Simulation summary

adsorbate-free W(110), surface W atom (bonded to 10 W, and to C and W of the adsorbate; level with the adsorbate-free surface's top heavy atom; one of 2 alike) beside the adsorbed product of the step W(CO)6 → W(CO)5* + CO*, coverage 0.88 × 10¹⁴ cm⁻²
functional: r2SCAN+rVV10
remark: the product may have lower forms
shortest W–W bond length: 2.67 Å
longest W–W bond length: 3.29 Å
W–C bond length to the adsorbate: 2.22 Å
W–W(adsorbate) bond length: 2.81 Å